First-principles data

Crystal & Space group & Case & Method & True stress in tension at 1% strain [GPa] & True stress in tension at 2.5% strain [GPa] & True stress in tension at 5% strain [GPa] & True stress in tension at 7.5% strain [GPa] & True stress in tension at 10% strain [GPa] & True stress in tension at 12.5% strain [GPa] \\
\hline
nickel monoaluminide & No. 221 & tensile axis ∥ [211], all other σ_ij = 0 & r²SCAN & 2.10 & 4.78 & 8.47 & 11.1 & 12.9 & 14.2 \\